Computed values

formula & symmetry & method & result \\
\hline
BaRuGa2Al & P4/mmm & DFT-r2SCAN & real permittivity ε′ at 633 nm 13; imaginary part of the dielectric constant at a wavelength of 633 nm 13 \\
GaAl$_{5}$ & Cmmm, #65 & DFT-r2SCAN & principal component of the electric field gradient at the gallium site 0.48 ×10²¹ V/m²; electric field gradient asymmetry η at the gallium nucleus 0.83; Ga quadrupolar coupling magnitude 1.98 MHz; highest Ga NQR frequency 1.09 MHz \\
Sm2OS2 & P21/c & DFT-r2SCAN & valence-band separation E$_{v1}$ − E$_{v2}$ 0.15 eV \\
PdAg$_{2}$F & P4/mmm, #123 & DFT-r2SCAN & Fermi-level density of states 0.22 per eV per atom \\